Simulation summary

formula & symmetry & system & method & result \\
\hline
CaGa2 & P6/mmm & - & PBEsol & density of states at the Fermi level 0.425 states/eV per atom; Fermi-surface average of vF 7.302 10⁵ m/s \\
PtNiGeSi & #31 & strained +1.5% in shear between [100] and [010] & PBEsol & density of states at the Fermi level 0.312 states/eV per atom; E_strain 0.846 meV atom⁻¹; shear stress τ 1.281 GPa \\
gray tin (Sn) & - & - & PBE+SOC & density of states at the Fermi level 0.079 states/eV per atom \\
TaTiSi2 & #166 & - & r2SCAN & density of states at the Fermi level 0.603 states/eV per atom; Fermi-surface average of vF 4.806 10⁵ m/s \\